Q: What does PET-OMAD-S (machine-learned potential) give for HfPd₄Al₃ intermetallic (R3̄m) (remark: without LO-TO splitting)?
A: The maximum zone-center phonon frequency (no LO-TO splitting) is 318 cm^-1.

Q: What does SevenNet-0 (machine-learned potential) give for VNi₅ intermetallic (Cmmm) (remark: without LO-TO splitting)?
A: The maximum zone-center phonon frequency (no LO-TO splitting) is 278 cm^-1.

Q: What does PET-MAD-S 1.6 (machine-learned potential) give for hafnium arsenide (Hf₃As₄) (C2/m) (remark: without LO-TO splitting)?
A: The maximum zone-center phonon frequency (no LO-TO splitting) is 258 cm^-1.

Q: What does SevenNet-l3i5 (machine-learned potential) give for Zr₂TiZn₃ intermetallic (P4/mmm) (remark: doubtful: it relaxed to a cell whose proportions differ from the given one's by over 8%; without LO-TO splitting)?
A: The maximum zone-center phonon frequency (no LO-TO splitting) is 199 cm^-1.